Ag2CuSn (Pmmm) was studied in GGA-PBEsol, where its K_0 equals 109 GPa.